r2SCAN+rVV10 gives an unsupported (001) nanosheet comprising 6 cationic layers of orthorhombic Pca21-HfO₂ (polar axis c, 1×2 cell, with 2 × (OH⁻ added on the positive face and H⁺ added on the negative face), doped with 1 La for Hf and 1 F for O per 52 Å² cell, dopants in the outermost cation layer at the polarization's positive face) (remark: not checked against measurements) a min. La–F dist. of 2.66 angstrom and a change in bond vectors far from the dopant atoms (mean) of 0.01 angstrom.